Computed values

At the DFT (r2SCAN) level, CsNS (Amm2) (remark: without LO-TO splitting) shows a highest optical phonon frequency at Γ of 1073 1/cm.
At the PET-OMat-S (machine-learned potential) level, FeMg₃B₈ (Cmmm) (remark: without LO-TO splitting) shows a highest optical phonon frequency at Γ of 876 1/cm.
According to PBE+U, GaNiK₂F₇ (Imma) has an a-axis length of 7.577 Å, a cell length b of 10.60 Å and a cell length c of 8.018 Å.
At the DFT (PBE) level, GeSiO₄ (Pmma) (remark: doubtful) shows a m_h* (harmonic average over directions) of 2.043 m0.
At the PET-OMAD-S+D3(BJ) (machine-learned potential) level, SnHfS₂Se₂ (Pm) (biaxially strained by +2.4% in the (100) plane, cell otherwise fixed) shows a strain energy of 11.66 meV atom⁻¹ and an average in-plane stress (σ_xx + σ_yy)/2 (tensile > 0) of 3.287 GPa.
According to DFT (PBEsol), AgCoW₄ (R3̄m) (in the unit cell of W₄CoCu) has an electronic DOS in a window of about ±0.2 eV centered on the Fermi energy of 1.210 states/eV per atom, a near-E_F spin polarization of -1.53 % and a max. atomic spin moment m_s of 0.316 μ_B.
At the DFT (PBEsol) level, Al₃In₃P₄As₂ (Cm) shows a shortest bond length from P to its first coordination sphere of 2.359 Å and a distance from phosphorus to the furthest atom in its first coordination sphere of 2.570 Å.
According to mBJ, In2AlGaS6 (P1) (remark: doubtful) has a m_h* (harmonic average over directions) of 1.247 m0.
According to DFT (r2SCAN), In₂LuLaO₆ (I4̄2m) (in the unit cell of LaLuSc₂O₆) has a ⟨d_NN⟩ of 2.122 Å and a ⟨d_NN⟩ (In site, 6-fold coordination) of 2.073 Å.
According to SevenNet-l3i5 (machine-learned potential), cubic ReK₂Br₆ (Fm3̄m) (remark: not the ground state) has a ΔE_f of -1.1 eV per atom. Experimentally, ReK2Br6 (Fm-3m) has a formation enthalpy of -1036 kJ/mol (single crystal, 298 K).
At the DFT (PBEsol) level, PdPt₃Co₄ (Pmmm) (at 8 GPa) shows an a-axis length of 2.623 Å, a cell length b of 5.249 Å, a cell length c of 7.240 Å, a crystallographic density D_x of 15.45 g/cm^3, a ⟨d_NN⟩ of 2.590 Å and a shortest bond length from Co to its first coordination sphere of 2.588 Å.
According to EAM (force field), MoW (Ama2) (+1.6% (010) biaxial strain) has a volume of 17 Å3/atom.